Computed values

* rhombohedral Ga3RuCaLi (R3m), (0001)-plane biaxial strain: -1.5%: HISS+SOC volume 17.1 Å³ per atom
* cubic WV4Hf (F-43m): PBEsol (remark: without LO-TO splitting) highest zone-center phonon 363 cm⁻¹
* orthorhombic Pt4CrV (Pmmm), under uniaxial strain of +1.5% in the [010] direction: PBEsol+DMFT largest lasting moment of a d shell in the paramagnet 2.689 μB, largest instantaneous moment of a d shell 3.210 μB
* LuScN2 (C2/m): SevenNet-0 (machine-learned potential) shear modulus (Hill average) 105.0 GPa, Young's modulus (Hill average) 267.0 GPa, Poisson's ratio (Hill average) 0.271, longitudinal speed of sound in a polycrystal 6.375 km/s, transverse speed of sound in a polycrystal 3.575 km/s, elastic Debye temperature 510.1 K